Calculated properties

amorphous InGaZnO4 of low density (5.53 g/cm³), O atom (neighbours Ga at 1.87 Å (which has 4 O), In at 2.02 Å (5 O), In at 2.14 Å (5 O)), defect-free, quenched sample 5, rearranged to a lower form, 1 eV broadening, energy scale calibrated to ZnO's measured peak / LAK with a full core hole on r2SCAN geometries (remark: not checked against measurements; a learned potential made the glass) / peak absorption cross section at the oxygen K edge (1st peak out of 4): 0.83 Mb / O K-edge XANES peak height (absolute cross section, 2nd of 4 peaks): 0.89 Mb / O K-edge absorption cross section at the 3rd of 4 peaks: 0.81 Mb / oxygen K-edge X-ray absorption cross section at peak 4 of 4: 0.40 Mb
N-site-doped GaN (P63mc, [P]/([P]+[N]) = 2.78%, N_P = 1.2×10²¹ cm⁻³), periodic charge-neutral doping, pristine r2SCAN lattice constants, SOC not included / r²SCAN (remark: not checked against measurements) / zone-folding-corrected conduction-band group velocity relative to the undoped band's, at the Fermi level that one electron per dopant would give: 0.99 / unfolded CB spectral weight at EF assuming 1 e⁻ per dopant: 95 % / relative P weight in conduction-band states at the one-electron-per-dopant filling level: 0.8 % / projected weight of the undoped conduction band on the atom to be replaced, at the level one electron per dopant would reach: 1.8 %
a-GeO2, one H2O molecule / transition-state theory on PBE0-D3(BJ) on r2SCAN+rVV10 geometries (remark: not checked against measurements; a learned potential made the glass; may hold only below about 10^-1 Pa; uncertain by an order of magnitude or more; a real film may be far more permeable; in some cells what the saddle joins is unconfirmed, or one of the path's saddles is unconfirmed, so the barrier may be too low, or a lower path may be missing, or the gas only turns or shifts at the saddle) / lg P at 25 °C (permeability P in mol/(m·s·Pa), dilute permeant, median over 5 cells): -16.5
wurtzite ZnO (P63mc), Re on Zn's site, charge +3, spin 1, about C3v symmetry, nucleus: O with 4 Zn at 1.93 to 1.99 Å, 3.99 Å from the atom with the most spin, mean of 6 alike / r2SCAN on HSE06 geometries (remark: in a test radical the isotropic part was over 25% off the all-electron value) / isotropic hyperfine parameter a for ¹⁷O: -1.73 MHz / anisotropic ¹⁷O hyperfine coupling constant b (A∥ = a + 2b): -0.33 MHz
reactant complex of the gas-phase protonolysis Ni(acac)2 + CH3CH(CH3)OH → Ni(CH3CH(CH3)O)(acac) + Hacac, triplet; Hacac: acetylacetone (enol), acac: acetylacetonate / r2SCAN-D4//ωB97X-D3(BJ) (ωB97X-V for some structures) (remark: not checked against measurements; a ground state's spin is unsure) / 298 K enthalpy referenced to the isolated reactants: -64.6 kJ mol⁻¹
gas-phase ligand exchange Nb((CH3)3CN)(N(CH3)2)3 + BCl3 → Nb((CH3)3CN)(N(CH3)2)2Cl + BCl2N(CH3)2 / r2SCAN-D4//ωB97X-D3(BJ) (remark: not checked against measurements) / ΔH of reaction at 298 K: -165.2 kJ mol⁻¹
β-Ga2O3 (C2/m), Be dopant on a Ga site complexed with an O vacancy, charge 0, spin 1/2, on the Ga site with 4 O at a mean 1.84 Å and the O site with 3 Ga at a mean 1.91 Å, about Cs symmetry, nucleus: Ga with 5 O at 1.93 to 2.07 Å, with the most spin, mean of 2 alike / DD-PBE0 on HSE06 geometries (remark: this charge is never the stable one) / e²qQ/h for ⁶⁹Ga: 23.8 MHz / atomic spin population (Voronoi partitioning): 0.242 electrons
hydroxylated monoclinic HfO2(001) surface (7.6 bridging OH/nm²), N atom (in C12H29N3Ta; bonded to C and Ta) of the adsorbed product of the step O-H* + Ta(NtBu)(NEt2)3 → O-Ta(NtBu)(NEt2)2* + HNEt2, surface concentration Γ = 0.95 nm⁻² / PBEsol ΔSCF on r2SCAN+rVV10 geometries (remark: not checked against measurements; the product may have lower forms) / core-level N 1s binding-energy shift (relative to N bonded to C and Ta in gaseous Ta(NtBu)(NEt2)3): -0.18 eV
hexagonal wurtzite GaN with 4.17% anion-site As doping, no external stress, supercell composition Ga48N46As2 / r²SCAN (remark: not checked against measurements) / cell length a: 3.217 Å / unit-cell edge c: 5.238 Å
corundum (Al2O3), C dopant on an Al site complexed with a Ga dopant on an Al site, charge 0, spin 1/2, about C1 symmetry, nucleus: Al with 6 O at 1.75 to 2.17 Å, 3.15 Å from the atom with the most spin, mean of 2 alike / HSE (remark: this charge is never the stable one) / atomic spin population (Voronoi partitioning): 0.007 electrons / net s-electron spin within the atom's projector augmented-wave sphere: 0.002 electrons / p-projected spin magnetization within the atom's PAW sphere: 0.002 electrons / integrated d spin density inside the atomic PAW sphere: 0.001 electrons
α-cristobalite SiO2(101) with 4.9 single silanols per nm², band of the O-H stretch of weakly hydrogen-bonded OH bonded to Si (the higher in wavenumber of 2 such; one mode per cell) at the reacting site after the step O-SiMe3* + ZnEt2 → O-ZnEt* + SiMe3Et (earlier: SiMe3(NMe2) binds at O-H and loses NMe2 as HNMe2), 1.6 nm² cell / r2SCAN+rVV10 (remark: such values missed their lab check in r2SCAN+rVV10; the product may have lower forms; rough for a hydrogen-bonded group) / ν_anh (Morse estimate): 3545 1/cm
shorted metal-ferroelectric-metal structure of Pca2_1 ZrO2(001) with Ti-terminated TiN(111) as top and bottom electrodes, 8 cation planes thick, rock-salt TiN strained to fit the film, abrupt single-domain model, polarization counted from cubic fluorite, with 1/2 F added for each outermost cation at its top interface / r2SCAN+rVV10 (remark: not checked against measurements; a band edge is near the Fermi level in r2SCAN+rVV10, so carriers may spill into the film; electrons in the film probably pin an interface's barrier; such voltages were far off in lab checks, mostly with the wrong sign) / V_built-in (top-electrode minus bottom-electrode electron barrier, zero electric displacement): 0.25 V
a 2-atom Ni cluster on bare C54-TiSi2(001), lowest form found, including any reaction with the surface / r2SCAN+rVV10 (remark: this method missed its lab check; it reacts with the surface, and a lower structure may well be missing; the thin slab distorts; the surface is metastable, as it has a lower form) / energy per atom relative to the bulk metal: -0.82 eV / mean adsorption energy per atom relative to free atoms (positive = exothermic): 5.67 eV
Ge dangling bond back-bonded to three Ge atoms near the GeO2/Ge(001) interface, 1.5 Å into the Ge from interface 2, total charge 0, reaction: Ge• + HCl → Ge-Cl + H / r2SCAN+rVV10 (remark: one path at one site in one model; the released atom ends up bonded, not free; an end point may not be fully relaxed; not checked against measurements) / EFS − E(DB⁰) − E(HCl, gas): 0.79 eV
Pd adatom on Rh(110) / r2SCAN+rVV10 (remark: this method missed its lab check on metal adatoms; the slab's magnetism may be an artefact) / adsorption energy relative to the free atom (negative = bound): -4.444 eV
α-Ge, interstitial O atom, in the lowest-energy configuration along its migration path / r²SCAN (remark: this method missed its lab check) / relaxation volume ΔV_rel of the 0 charge state: 13.8 Å^3